Q: What does r²SCAN+rVV10 give for a single Rh adatom on Pt(111)?
A: The adatom–Pt bond length (shortest) at the most stable site is 2.49 Å, the perpendicular height over the clean surface's highest atom, in the most favorable site is 1.83 Å, the net atomic charge from Bader analysis at the most stable site is 0.27 e, the abs(μ_spin) on the adatom (Hirshfeld, lowest site) is 1.25 μB and the hcp-site energy referenced to the fcc site is 0.099 eV.

Task: estimate the PBE0-D3(BJ)//ωB97X-D3(BJ) result for the pre-reaction complex of the gas-phase insertion Al(CH3)2Cl + GeH2 → Al(GeH2Cl)(CH3)2 (calculated as a singlet) (remark: not checked against measurements).
Answer: enthalpy minus the summed enthalpies of the isolated reactants, all at 298 K -121.5 kJ mol⁻¹

Q: What does HSE06 ΔSCF on r²SCAN+rVV10 geometries give for a Cl atom (bonded to Ti; Cl-Ti 2.19 Å) of intact adsorbed TiCl4 on fluorinated (001)-oriented m-HfO2 slab with 7.6 bridge-bonded F atoms per nm² (surface coverage 0.95 nm⁻²) (remark: not checked against measurements; one of several forms of this termination; the surface is metastable, as it has a lower form)?
A: The Cl 2p3/2 core-electron binding energy shift (ΔCEBE) relative to Cl bound to Ti in an isolated TiCl4 molecule is -1.61 eV.

Q: What does DFT (r2SCAN) give for an O atom (bonded to 2 Ga and 1 Zn at 1.81 to 2.04 Å) in In-Ga-Zn oxide (amorphous, 2:3:1 metal atomic ratio) (defect-free, melt-quenched sample 4) (remark: such values missed their lab check; a learned potential made the glass)?
A: The C_Q(¹⁷O) is 4.40 MHz and the asymmetry ηQ of the quadrupole coupling tensor is 0.21.